| Crystal | Symmetry | Method | Theoretical band gap [eV] |
|---|---|---|---|
| AuCu₃Fe₄O₈ | No. 166 | r2SCAN+U | 0.84 |